First-principles data

Calculations on the tetragonal CaNiPN(100) surface (P4/nmm, #129) (7.2 Å film) with HSEsol (remark: doubtful: it includes the strain energy of another functional's geometry) yield a surface energy of 1.38 J/m².
Calculations on the cubic Sr2Ir(110) surface (Fm-3m, #225) (10.1 Å film) with rev-vdW-DF2 (remark: doubtful: it includes the strain energy of another functional's geometry) yield a surface energy of 0.76 J/m².
Calculations on the tetragonal Sr4PbSe5(100) surface (I4/m, #87) (9.8 Å film) with PBEsol+D3 (remark: doubtful: it includes the strain energy of another functional's geometry) yield a surface energy of 0.72 J/m².
With HSE06 hybrid DFT, we obtain for the trigonal TiPd7Cu4(10-10) surface (P-3m1, #164) (3.7 Å film) (remark: doubtful: it includes the strain energy of another functional's geometry) a surface energy of 1.60 J/m².
Calculations on the (11-20) surface of ZrNbAlC (P-6m2) (7.9 Å film) with r2SCAN meta-GGA yield a surface energy of 2.29 J/m².
With r²SCAN+D4, we obtain for the (100) surface of MgAc2O4 (I4/mmm) (7.9 Å film) a surface energy of 1.23 J/m².
With HISS, we obtain for the orthorhombic Cs2PdSb2(010) surface (Cmcm, #63) (22.6 Å film) (remark: doubtful: it includes the strain energy of another functional's geometry) a surface energy of 0.15 J/m².
Calculations on the tetragonal Nb2WSi2(100) surface (P4/mbm, #127) (9.8 Å film) with r²SCAN+SOC yield a surface energy of 2.52 J/m².
With GGA-PBEsol, we obtain for the hexagonal RhPdAs(10-10) surface (P-62m, #189) (22.3 Å film) a surface energy of 1.60 J/m².
Calculations on the tetragonal Ti4RuCoCu2(110) surface (P4mm, #99) (8.6 Å film) with PET-OMat-S (machine-learned potential) yield a surface energy of 1.78 J/m².
Calculations on the (10-11) surface of Ta2Nb5Co6 (R-3m) (8.4 Å film) with GGA-PBEsol yield a surface energy of 3.16 J/m².
With r²SCAN+SOC, we obtain for the hexagonal Y3PdIn2Al3(10-10) surface (P-62m, #189) (12.3 Å film) (remark: doubtful: it includes the strain energy of another functional's geometry) a surface energy of 1.22 J/m².
Calculations on the cubic Au2Al(110) surface (Fm-3m, #225) (4.2 Å film) with r²SCAN+SOC (remark: doubtful: it includes the strain energy of another functional's geometry) yield a surface energy of 0.94 J/m².
Calculations on the monoclinic CuIrS2(010) surface (P2_1/m, #11) (12.5 Å film) with GGA-PBEsol yield a surface energy of 1.06 J/m².
Calculations on the (010) surface of Sr5Si4 (C2/m) (9.6 Å film) with r²SCAN+D3(BJ)-ATM yield a surface energy of 0.99 J/m².
With HSE06 hybrid DFT, we obtain for the orthorhombic HgZn4STe4(100) surface (Imm2, #44) (8.5 Å film) a surface energy of 0.24 J/m².
Calculations on the monoclinic calcium peroxide(010) surface (C2/c, #15) (5.3 Å film) with DFT-LDA (remark: doubtful: it includes the strain energy of another functional's geometry) yield a surface energy of 1.50 J/m².
With GGA-PBEsol, we obtain for the tetragonal Ba4PBiO(100) surface (I4mm, #107) (7.7 Å film) a surface energy of 0.58 J/m².
Calculations on the (100) surface of NbW2 (Cmmm) (6.4 Å film) with r²SCAN+rVV10 (remark: doubtful: it includes the strain energy of another functional's geometry) yield a surface energy of 4.20 J/m².
With DFT-LDA, we obtain for the orthorhombic Pu2Pt(010) surface (Pnma, #62) (8.2 Å film) a surface energy of 1.34 J/m².
Calculations on the tetragonal Sr2MgIn2(100) surface (P4/mbm, #127) (15.8 Å film) with GGA-PBEsol yield a surface energy of 0.68 J/m².
With BEEF-vdW, we obtain for the orthorhombic UPt(001) surface (Cmcm, #63) (6.0 Å film) (remark: doubtful: it includes the strain energy of another functional's geometry) a surface energy of 1.35 J/m².
With GGA-PBEsol, we obtain for the (001) surface of perovskite YGaO3 (Pnma) (10.5 Å film) a surface energy of 1.47 J/m².
With rigid-ion Morse (force field), we obtain for the (010) surface of Mg2ZnO3 (Ama2) (11.9 Å film) a surface energy of 0.84 J/m².
With HISS, we obtain for the tetragonal MgSc5Ni4(110) surface (P4/mmm, #123) (4.5 Å film) (remark: doubtful: it includes the strain energy of another functional's geometry) a surface energy of 1.22 J/m².
Calculations on the monoclinic InGa3Al2N6(100) surface (C2, #5) (14.4 Å film) with GGA-PBEsol yield a surface energy of 2.07 J/m².
Calculations on the tetragonal Co2Ni(100) surface (I4/mmm, #139) (6.1 Å film) with GGA-PBEsol yield a surface energy of 2.83 J/m².
With GGA-PBEsol, we obtain for the tetragonal YZrGe(100) surface (P4/nmm, #129) (16.5 Å film) a surface energy of 1.64 J/m².
With HSE06 hybrid DFT, we obtain for the (100) surface of Ir2Si (Pnma) (13.1 Å film) (remark: doubtful: it includes the strain energy of another functional's geometry) a surface energy of 2.74 J/m².
With PET-OMat-S (machine-learned potential), we obtain for the orthorhombic Mn3Fe4Co2Ni(110) surface (Pmmm, #47) (4.0 Å film) a surface energy of 2.24 J/m².
With MEAM (force field), we obtain for the (001) surface of B19 VPt (Pmma) (4.7 Å film) a surface energy of 2.33 J/m².
Calculations on the hexagonal Ta2IrAl3(10-10) surface (P6_3/mmc, #194) (13.3 Å film) with HSE06 hybrid DFT (remark: doubtful: it includes the strain energy of another functional's geometry) yield a surface energy of 2.03 J/m².